First-principles data

Task: estimate the r2SCAN+rVV10 result for wurtzite AlN with O on 6.25% of the anion sites and compensating vacancies on 2.08% of the cation sites ((0001) film at -3% biaxial strain, Al47N45O3 cell).
Answer: mean N bond length 1.857 Å